{"compound": "Ti₃FeAl₃Si₂", "space_group": "P-62m", "system": "vanadium at the Ti position, 11.1% V substitution", "method": "DFT-LDA", "mean density of states in a window of roughly ±0.4 eV centred on EF [states/eV per atom]": 0.780}
{"compound": "MgRh2NiC", "space_group": "P4/mmm", "method": "HSE03", "mean density of states in a window of roughly ±0.4 eV centred on EF [states/eV per atom]": 0.187}
{"compound": "Ge₇Si₅C₂", "space_group": "R3m", "system": "point defect P_Ge (site 7 of 7), 14.3% P substitution", "method": "DFT (PBEsol)", "mean density of states in a window of roughly ±0.4 eV centred on EF [states/eV per atom]": 0.152}
{"compound": "SrAgO₂", "space_group": "P4/mmm", "method": "r2SCAN meta-GGA", "mean density of states in a window of roughly ±0.4 eV centred on EF [states/eV per atom]": 0.145}
{"compound": "HfNbNiSi₂", "space_group": "C2/m", "system": "point defect Co_Ni, substituted fraction x = 1/6", "method": "HISS", "mean density of states in a window of roughly ±0.4 eV centred on EF [states/eV per atom]": 0.339}
{"compound": "TaNbMoWSe₈", "space_group": "Pm", "method": "rev-vdW-DF2", "mean density of states in a window of roughly ±0.4 eV centred on EF [states/eV per atom]": 0.406, "formation energy referenced to the Pm phases of Nb₂MoWSe₈ and Ta₂MoWSe₈ [meV per atom]": -0.671}
{"compound": "TaNi14Ga", "space_group": "P4/mmm", "system": "Fe substituting for Ni (site 1 of 5), 1 in 28", "method": "r2SCAN meta-GGA", "mean density of states in a window of roughly ±0.4 eV centred on EF [states/eV per atom]": 0.864, "near-EF spin polarization [%]": -62.23, "total spin moment ms of the cell [Bohr magnetons]": 15.21, "maximum site-projected spin moment [Bohr magnetons]": 3.296}
{"compound": "Hf₂Ta₅C₇", "space_group": "R-3m", "system": "point defect W_Ta (site 1 of 3), 20% W substitution", "method": "HSE06 hybrid DFT", "mean density of states in a window of roughly ±0.4 eV centred on EF [states/eV per atom]": 0.231}
{"compound": "Mo₂Ru₃Si₃Ge₂", "space_group": "P2/m", "system": "point defect V_Ru⁰ (next to 2 Ge, 2 Mo, 4 Ru and 6 Si), simulation box of 30 atoms", "method": "r2SCAN+SOC", "mean density of states in a window of roughly ±0.4 eV centred on EF [states/eV per atom]": 0.547}
{"compound": "ZrTi2Al5", "space_group": "I4/mmm", "system": "Si substituting for Al (next to 8 Al and 4 Zr), 1 in 25", "method": "HSE06 hybrid DFT", "mean density of states in a window of roughly ±0.4 eV centred on EF [states/eV per atom]": 0.364}
{"compound": "rock-salt indium phosphide", "space_group": "Fm-3m", "method": "vdW-DF3-opt1", "mean density of states in a window of roughly ±0.4 eV centred on EF [states/eV per atom]": 0.497}
{"compound": "TiRhPdCu", "space_group": "Pmmm", "method": "SOGGA11", "mean density of states in a window of roughly ±0.4 eV centred on EF [states/eV per atom]": 0.408}
{"compound": "trigonal barium disilicide", "space_group": "P-3m1", "method": "r2SCAN meta-GGA", "mean density of states in a window of roughly ±0.4 eV centred on EF [states/eV per atom]": 0.295}
{"compound": "HfNi4P2", "space_group": "P42/mnm", "system": "neutral P vacancy, 28-atom cell", "method": "TM", "mean density of states in a window of roughly ±0.4 eV centred on EF [states/eV per atom]": 0.718}
{"compound": "Hf₂TaSn₂Se₁₀", "space_group": "C2/m", "system": "point defect Snᵢ⁰, simulation box of 45 atoms", "method": "mBEEF", "remark": "doubtful: the cells may differ in a second way, such as a distortion that only some of them made, so their differences needn't come from the stated change", "mean density of states in a window of roughly ±0.4 eV centred on EF [states/eV per atom]": 0.209}
{"compound": "La₄Pd₄ZnSn₃", "space_group": "Pm", "method": "SOGGA", "mean density of states in a window of roughly ±0.4 eV centred on EF [states/eV per atom]": 0.632}
{"compound": "WRh₂Co", "space_group": "Ama2", "system": "point defect Co_W⁰, simulation box of 32 atoms", "method": "HSE06 hybrid DFT", "mean density of states in a window of roughly ±0.4 eV centred on EF [states/eV per atom]": 0.343, "near-EF spin polarization [%]": -6.60, "maximum site-projected spin moment [Bohr magnetons]": 2.440}
{"compound": "Ge₃Sn₂Pb₃", "space_group": "Fmm2", "method": "LAK", "mean density of states in a window of roughly ±0.4 eV centred on EF [states/eV per atom]": 0.144}
{"compound": "LaPdP", "space_group": "P6₃/mmc", "system": "point defect Ca_La, substituted fraction x = 1/8", "method": "OFR2", "remark": "doubtful", "mean density of states in a window of roughly ±0.4 eV centred on EF [states/eV per atom]": 0.212}
{"compound": "ZrAgZn₂", "space_group": "P4/mmm", "method": "HSE06 hybrid DFT", "mean density of states in a window of roughly ±0.4 eV centred on EF [states/eV per atom]": 0.449}
{"compound": "FrAlGe", "space_group": "P4/nmm", "system": "As substituting for Ge, 1 in 8", "method": "HSE12", "mean density of states in a window of roughly ±0.4 eV centred on EF [states/eV per atom]": 0.086}
{"compound": "SrZn₃Sb₃", "space_group": "R-3", "method": "mBEEF", "remark": "doubtful", "mean density of states in a window of roughly ±0.4 eV centred on EF [states/eV per atom]": 0.370}
{"compound": "BaSr₃Pd", "space_group": "Pm-3m", "system": "point defect Cs_Ba, substituted fraction x = 1/8", "method": "DFT (PBEsol)", "mean density of states in a window of roughly ±0.4 eV centred on EF [states/eV per atom]": 0.871}
{"compound": "CuZnAs", "space_group": "Cmc2₁", "method": "HSE06 hybrid DFT", "mean density of states in a window of roughly ±0.4 eV centred on EF [states/eV per atom]": 0.030}
{"compound": "Y₄Cu₂ZnGa", "space_group": "R-3m", "method": "DFT (PBEsol)", "mean density of states in a window of roughly ±0.4 eV centred on EF [states/eV per atom]": 0.879}
{"compound": "Ag₇In₂Ga₂Sn", "space_group": "Cmmm", "system": "point defect Pt_Ag (next to 8 Ag and 4 Sn), substituted fraction x = 1/14", "method": "r2SCAN+SOC", "mean density of states in a window of roughly ±0.4 eV centred on EF [states/eV per atom]": 0.295}
{"compound": "Y₈TeSeS₈", "space_group": "P-1", "method": "DFT (PBEsol)", "mean density of states in a window of roughly ±0.4 eV centred on EF [states/eV per atom]": 0.354, "formation energy referenced to the C2/m phases of Y₄SeS₄ and Y₄TeS₄ [meV per atom]": 4.140}
{"compound": "BaPd₂SnSb", "space_group": "P4/nmm", "system": "point defect V_Ba⁰, simulation box of 30 atoms", "method": "r2SCAN+SOC", "mean density of states in a window of roughly ±0.4 eV centred on EF [states/eV per atom]": 0.528}
{"compound": "Ca3LaPt8", "space_group": "P3m1", "method": "r2SCAN meta-GGA", "mean density of states in a window of roughly ±0.4 eV centred on EF [states/eV per atom]": 0.541}
{"compound": "chromium (Cr)", "space_group": "Pm-3n", "system": "point defect Lu_Cr (14-fold site), 12.5% Lu substitution", "method": "r2SCAN meta-GGA", "mean density of states in a window of roughly ±0.4 eV centred on EF [states/eV per atom]": 1.056}
{"compound": "NbMoCu₂Al₈", "space_group": "P312", "method": "v2-sregTM", "mean density of states in a window of roughly ±0.4 eV centred on EF [states/eV per atom]": 0.603}
{"compound": "Au₃Cu", "space_group": "Pm-3m", "method": "r2SCAN+rVV10", "mean density of states in a window of roughly ±0.4 eV centred on EF [states/eV per atom]": 0.256}